{"formula": "the reaction MoO2Cl2* → MoOCl2* + O* on Si-terminated Mo5Si3(110)", "xc": "harmonic transition-state theory on rev-vdW-DF2", "remark": "this method missed its lab check on barriers; the saddle has no imaginary mode on a rigid slab; the barrier may be too low, as DFT didn't follow the whole path; it probably has a faster way to split", "log10 of the forward rate constant in s⁻¹ (200 °C)": 10.5, "log10 of the forward rate constant in s⁻¹ (300 °C)": 10.9, "log10 of the forward rate constant in s⁻¹ (400 °C)": 11.2, "log10 of the backward rate constant in s⁻¹ (300 °C, per site at unit coverages)": 2.1, "log10 of the reaction probability per collision from the gas (300 °C)": 0.0}
{"formula": "hydrogenated amorphous silicon carbonitride (SiCN:H) with 39% H (modelled as Si36N22C28H54)", "case": "reaction Si-C + H2 → Si-H + H-C of one molecule with one Si-C bond, mean over 3 typical bonds", "xc": "rev-vdW-DF2 on r²SCAN+rVV10 geometries", "remark": "the same calculation in r2SCAN+rVV10 missed its lab check on reaction energies; the glass is a bond-switching model", "reaction energy (from the free gas and the empty glass, negative if favourable) [eV]": 1.54}